Simulation summary

Task: estimate the r2SCAN result for Ti at the Σ9 (221)[1-10] symmetric tilt grain boundary in fcc Rh (substituting on the most compressed Rh site, one solute atom per 0.87 nm²) (remark: this method missed its lab check).
Answer: segregation energy from a substitutional site in bulk Rh (negative if bound) 0.04 eV